Calculated properties

Compound	Method	Result
c-[C(CHCH3)CHCHCHCHCH]* + O* → c-[C(CHCH2)CHCHCHCHCH]* + OH* on Mo(111)	rev-vdW-DF2	C–H distance in the transition state, breaking bond 1.46 Å; H-O bond length in the transition state (forming bond) 1.27 Å; imaginary frequency of the transition state (magnitude, rigid slab) 1444 cm-1; net Bader charge of the adsorbate at the transition state -2.02 e; ZPE correction to the forward barrier -0.21 eV
the reaction cyclo[C(CHCH)CHCHCHCH]* + O* → cyclo[C(CHCH)CCHCHCH]* + OH* on Ir(211)	rev-vdW-DF2	C–H distance in the transition state, breaking bond 1.71 Å; H-O bond length in the transition state (forming bond) 1.12 Å; imaginary frequency of the transition state (magnitude, rigid slab) 457 cm-1; net Bader charge of the adsorbate at the transition state -1.05 e; ZPE correction to the forward barrier -0.17 eV
reaction Ru(EtCp)2* → Ru(cyclo[C(CH2CH2)CHCHCHCH])(EtCp)* + H* on Ru(10-11)	rev-vdW-DF2	C–H distance in the transition state, breaking bond 1.53 Å; imaginary frequency of the transition state (magnitude, rigid slab) 866 cm-1; net Bader charge of the adsorbate at the transition state -0.34 e; ZPE correction to the forward barrier -0.17 eV
CHCHCHCHCHCHO* → CHCHCHCHCHCO* + H* on Rh(111)	rev-vdW-DF2	C–H distance in the transition state, breaking bond 1.49 Å; imaginary frequency of the transition state (magnitude, rigid slab) 655 cm-1; net Bader charge of the adsorbate at the transition state -0.69 e; ZPE correction to the forward barrier -0.21 eV
the reaction CH3CH2C* → CH3CHC* + H* on Co(0001)	rev-vdW-DF2	C–H distance in the transition state, breaking bond 1.56 Å; imaginary frequency of the transition state (magnitude, rigid slab) 880 cm-1; net Bader charge of the adsorbate at the transition state -0.54 e; ZPE correction to the forward barrier -0.15 eV
the reaction CH3C(CH3)O* → CH3C(CH2)O* + H* on Cu(111)	rev-vdW-DF2	C–H distance in the transition state, breaking bond 1.75 Å; imaginary frequency of the transition state (magnitude, rigid slab) 863 cm-1; net Bader charge of the adsorbate at the transition state -0.50 e; ZPE correction to the forward barrier -0.20 eV
CH3C(CH2)N_ads → CH3C(CH)N_ads + H_ads on silicon-terminated Mo3Si(110)	rev-vdW-DF2	C–H distance in the transition state, breaking bond 1.42 Å; imaginary frequency of the transition state (magnitude, rigid slab) 840 cm-1; net Bader charge of the adsorbate at the transition state -1.92 e; ZPE correction to the forward barrier -0.14 eV